{"compound": "Cs2TeF6", "space_group": "#159", "method": "HSE", "formation energy per atom [eV atom⁻¹]": -2.54}